Computed values

According to MS0, Ge substituting for In in BaCa2Mg2In2 (R-3m) (1 in 8) (remark: doubtful: it includes the strain energy of another functional's geometry) has a substitution energy of -0.2 eV.
According to r²SCAN, a germanium-for-silicon substitution in SrZnSi (P6₃/mmc, No. 194) (1/8 substitution) has an electronic density of states near the Fermi level (within about 0.4 eV) of 0.218 states/eV per atom.
According to HSE, Ga₂Si₂O₇(0 1 0) (P2₁/c, No. 14) (4.7 Å thick film) has a ⟨d_NN⟩ of 1.703 angstrom, a slab thickness d between the centres of the outermost atoms of 3.767 angstrom and a closest atom–atom distance of 1.631 angstrom.
According to EAM (force field), TiPd₂Au₄ (C2/m, No. 12) has a volume of 17 A^3/atom.
According to r²SCAN, CaRh₂Si₂(1 0 0) (I4/mmm, No. 139) (6.1 Å thick film) has an electron work function of 4.3 eV.
At the r²SCAN level, Sc₄SbTe₃ (Cmmm, No. 65) shows a cell parameter a of 8.351 angstrom, a lattice parameter b of 11.80 angstrom, a c-axis length of 4.164 angstrom, a mass density of 5.539 g/cm^3, a ⟨d_NN⟩ of 2.912 angstrom and an average nearest-neighbor distance around Sb (CN = 6) of 2.880 angstrom.
At the mTASK level, a neutral Be vacancy in BeO (Pm-3n) (48-atom cell) shows a net spin magnetic moment per cell of 2 μ_B and a maximum local spin moment of 0.404 μ_B.
According to PET-MAD-S 1.6 (machine-learned potential), a chlorine-for-tellurium substitution in Ti₅Te₄ (I4/m, No. 87) (1/12 substitution) has a substitution energy of 0.2 eV.
According to rVV10, an antimony-for-tellurium substitution (next to 1 Ga and 2 In) in InGa₇Te₂Se₆ (P1, No. 1) (1/4 substitution) has a cell parameter a of 3.902 angstrom, a lattice parameter b of 6.897 angstrom, a c-axis length of 17.00 angstrom, an average bond length at the dopant site (3 nearest neighbors) of 2.792 angstrom and a per-atom volume change ΔV/V_0 of -0.671 %.
According to r²SCAN, HfTi₂C₂(112̄0) (R3̄m, No. 166) (6.3 Å thick film) has a ⟨d_NN⟩ of 2.050 angstrom, a slab thickness d between the centres of the outermost atoms of 4.602 angstrom and a closest atom–atom distance of 1.962 angstrom.
At the GGA-PBEsol level, Mn₂Hf₂ZrS₈ (C2, No. 5) shows a ΔE_f of -1.2 eV/atom.
According to PET-OMat-S (machine-learned potential), a neutral nitrogen vacancy (site 1 of 3) in Ti₈N₄O (P4̄m2, No. 115) (vs. pure elements, 26 atoms/cell) has an energy of formation of 3.6 eV.